Simulation summary

Q: What does r²SCAN + dilute-defect thermodynamics give for orthorhombic IrSi in Pnma (Ir-rich by 0.2 at.%) (remark: this method missed its lab check on diffusion in compounds; the perfect crystal would probably distort at 0 K; a lower path may exist; the crystal distorts easily, so it may depend on the cell; may not be converged with the cell's size)?
A: The apparent activation energy for a-axis diffusion by the Ir vacancy mechanism at 300 °C, vacancy formation plus migration is 5.75 eV, the apparent activation energy for a-axis diffusion by the Si vacancy mechanism at 300 °C, vacancy formation plus migration is 2.49 eV, the effective activation energy for diffusion along a via the Ir antisite-vacancy pair at 300 °C (formation + migration) is 2.10 eV, the effective activation energy for diffusion along a via the Si antisite-vacancy pair at 300 °C (formation + migration) is 11.27 eV, the effective diffusion activation energy parallel to a at 300 °C, divacancy mechanism, including formation and migration terms is 5.15 eV and the apparent activation energy of a-axis diffusion by the Ir interstitial mechanism at 300 °C, including defect formation and migration is 3.21 eV.